| Formula | Symmetry | Theory | Result |
|---|---|---|---|
| WPt | Pmma, no. 51 | r²SCAN, from the Fermi surface | direction-averaged plasma frequency 5.14 eV |
| SiP2OF2 | P1 | r²SCAN+rVV10 | magnetic moment per atom 0.0 μB/atom |
| PrAuSb2 | P4/nmm, no. 129 | r²SCAN+rVV10 | cell volume per atom 26 Å³ per atom |
| Ti2AlB2 | P-6m2, no. 187 | PBEsol, Reuss's bound at 300 K | PBEsol Reuss bulk modulus KR at 300 K 157 GPa |
| Hf4N5 | I4/m, no. 87 | GGA-PBE | ρ 11.37 g/cm³; formation energy ΔEcp relative to the most competing phases 8 meV per atom; atomisation energy per atom 7.37 eV/atom; density of states at the Fermi level 0.17 per eV per atom |
| NaInTe2 | I4/mcm, no. 140 | r²SCAN | ρ 5.13 g/cm³; formation energy ΔEcp relative to the most competing phases 7 meV per atom; atomisation energy per atom 2.75 eV/atom |
| K2TiO3 | Cmcm | HSE06, of the electrons alone, at long wavelengths | optical anisotropy Δn 0.154; optical index n 1.718 |
| NaLaS2 (sodium lanthanum sulfide) | P6_3/mmc, no. 194 | r²SCAN | formation enthalpy -2.1 eV/atom |